{"formula": "Y6Nb21C26", "sg": "Fm-3m", "case": "interstitial H", "xc": "r2SCAN", "single-atom hydrogen binding energy in the host [eV]": 1.19, "ΔV on adding one H atom [Å3]": 0.4, "net cell magnetic moment change ΔM for one added H atom [Bohr magnetons]": 0.00}